{"compound": "Cu9Sn2Sb", "space_group": "C2/m", "system": "Ag substituting for Cu (site 1 of 4), 1 in 36", "method": "r2SCAN+SOC", "remark": "doubtful: it includes the strain energy of another functional's geometry", "ΔE_sub [eV]": 0.30}
{"compound": "Sc5Ge3", "space_group": "P63/mcm, No. 193", "system": "Na(Ge), 1 in 12", "method": "r2SCAN+D3(BJ)", "ΔE_sub [eV]": 4.75}
{"compound": "double perovskite Sr2AlTaO6", "space_group": "Fm-3m", "system": "Cr substituting for Al, 1 in 4", "method": "GGA-PBEsol", "ΔE_sub [eV]": 2.84}
{"compound": "LaAuCuGa2", "space_group": "Cmme, No. 67", "system": "Li(Au), 1 in 6", "method": "GGA-PBEsol", "ΔE_sub [eV]": 0.42}
{"compound": "HfSnS4", "space_group": "Imma, No. 74", "system": "Bi(Hf), 1 in 4", "method": "MACE-MPA-0 (machine-learned potential)", "ΔE_sub [eV]": 4.47}
{"compound": "corundum-type In2O3", "space_group": "R-3c", "system": "Pd substituting for In, 1 in 12", "method": "GGA-PBEsol", "ΔE_sub [eV]": 3.93}
{"compound": "Li4SrAs2", "space_group": "R-3m, No. 166", "system": "S(As), 1 in 14", "method": "BLYP+D3", "remark": "doubtful: it includes the strain energy of another functional's geometry", "ΔE_sub [eV]": -0.87}
{"compound": "In4Sn", "space_group": "C2/m, No. 12", "system": "Mg(Sn), 1 in 6", "method": "PET-OMat-S (machine-learned potential)", "remark": "doubtful: it relaxed to a cell whose proportions differ from the given one's by over 8%", "ΔE_sub [eV]": 0.19}
{"compound": "CaY2ZrO6", "space_group": "R3, No. 146", "system": "La(Y) (site 2 of 2), 1 in 8", "method": "r²SCAN", "ΔE_sub [eV]": 0.47}
{"compound": "Hf2TiSe2Te4", "system": "As substituting for Te (next to 3 Hf) in a sheet, 1 in 12", "method": "PET-OMat-S (machine-learned potential)", "ΔE_sub [eV]": 0.88}
{"compound": "RhAl3", "space_group": "P42/mnm, No. 136", "system": "Ir(Rh), 1 in 8", "method": "LAK", "remark": "doubtful: it includes the strain energy of another functional's geometry", "ΔE_sub [eV]": -0.26}
{"compound": "ordered In0.75Ga0.25As", "space_group": "Amm2, No. 38", "system": "Ge(As) (site 4 of 5), 1 in 16", "method": "r2SCAN+rVV10", "remark": "doubtful: it includes the strain energy of another functional's geometry", "ΔE_sub [eV]": 1.41}
{"compound": "beta-Ga2Se3", "space_group": "Cc", "system": "I substituting for Se (site 2 of 3), 1 in 30", "method": "r²SCAN", "remark": "doubtful", "ΔE_sub [eV]": 1.86}
{"compound": "Mg5PtZn4", "space_group": "P4/mmm, No. 123", "system": "Al(Mg) (next to 6 Mg and 8 Zn), 1 in 20", "method": "PET-OMat-S (machine-learned potential)", "ΔE_sub [eV]": 0.13}
{"compound": "Cu2O", "space_group": "Pn-3m", "system": "Pt substituting for Cu, 1 in 16", "method": "GGA-PBEsol", "ΔE_sub [eV]": 0.88}
{"compound": "Mg2Zn5O7", "space_group": "C2/m, No. 12", "system": "Cd(Zn) (site 1 of 3), 1 in 15", "method": "HSE", "remark": "doubtful: it includes the strain energy of another functional's geometry", "ΔE_sub [eV]": 1.32}
{"compound": "chalcopyrite CuGaTe2", "space_group": "I-42d, No. 122", "system": "Au(Ga), 1 in 8", "method": "GGA-PBEsol", "ΔE_sub [eV]": 0.92}
{"compound": "MgZn5SSe5", "space_group": "Cm, No. 8", "system": "Sb(Zn) (site 1 of 5), 1 in 15", "method": "GGA-PBEsol", "ΔE_sub [eV]": 2.86}
{"compound": "Sr4Zn", "space_group": "I4/mmm, No. 139", "system": "Li(Zn), 1 in 5", "method": "AM05", "ΔE_sub [eV]": 0.00}
{"compound": "In2Al2BAs5", "space_group": "R3m, No. 160", "system": "Ge(In) (site 2 of 2), 1 in 8", "method": "r²SCAN", "remark": "doubtful", "ΔE_sub [eV]": 1.01}
{"compound": "La2Ni4AuSb3", "space_group": "P-4m2, No. 115", "system": "Ag(Au), 1 in 4", "method": "GGA-PBEsol", "ΔE_sub [eV]": 0.44}
{"compound": "AgInTe2", "space_group": "Pna21, No. 33", "system": "Cd(In), 1 in 8", "method": "r2SCAN+rVV10", "remark": "doubtful: it includes the strain energy of another functional's geometry", "ΔE_sub [eV]": 0.54}
{"compound": "HfSnS3Se", "space_group": "P-1, No. 2", "system": "As(S) (site 1 of 3), 1 in 12", "method": "optB86b-vdW", "remark": "doubtful: it includes the strain energy of another functional's geometry", "ΔE_sub [eV]": 2.04}
{"compound": "MoSi2-type Ti2Pd", "system": "vanadium-on-palladium substitution, 1 in 9", "method": "r²SCAN", "ΔE_sub [eV]": 1.48}